Q: What does DFT-r2SCAN give for Au substituting for Si at the Σ7 (321)[-111] symmetric tilt grain boundary in diamond-cubic Si (substituting for Si 2.2 Å from the boundary plane, charge 0, one solute atom per 1.66 nm²) (remark: not checked against measurements)?
A: The segregation energy relative to a substitutional site in bulk Si (negative = favorable segregation) is -0.82 eV.